Computed values

When gaseous BiBr (name: bismuth monobromide) is calculated with ωB97M-V//ωB97X-D3(BJ), the bismuth 6p content of the orbital containing the added electron in the relaxed negative ion is 94 %, the bromine 4p content of the orbital containing the added electron in the relaxed negative ion is 5 % and the √⟨r²⟩ of the excess-electron orbital at the anion's equilibrium structure is 2.0 Å.